Simulation summary

NaLiNb2O6 (R3) by DFT (PBE) → lattice parameter a 5.393 Å, lattice parameter c 14.01 Å, mass per unit volume 4.402 g/cm³, mean NN distance 1.960 Å, average distance from Nb to its 3 nearest neighbors 1.885 Å
Cs2TeI6 (Fm-3m), (111) surface, 20.1 Å film by DFT (r2SCAN) → E_vac − E_CBM 4.31 eV
Y₄Ti₃SnO₁₄ (R3̄m, no. 166) by DFT (r2SCAN) → V/N 12.0 Å³ per atom
SnCu, thin (101̄0)-oriented layer, roughly 11 Å in thickness, outermost Sn sites occupied by Al by RPBE → E_vac − EF 4.00 eV